Computed values

Task: estimate the HSE06 result for the Co_Si defect in 4H-SiC (4H polytype, charge -1, spin 2, on the hexagonal site of Si, about Cs symmetry, nucleus: C with 4 Si at 1.88 to 1.89 Å, 4.77 Å from the atom with the most spin, mean of 2 alike) (remark: the ground state is unsure).
Answer: carbon-13 contact hyperfine coupling 2.29 MHz, axial component b of the carbon-13 hyperfine tensor (A∥ = a + 2b) 0.48 MHz, spin-up minus spin-down electron count in the atom's Voronoi cell 0.013 electrons, s-orbital spin population in the atom's PAW sphere 0.002 electrons and atomic p spin population ρp (PAW sphere) 0.006 electrons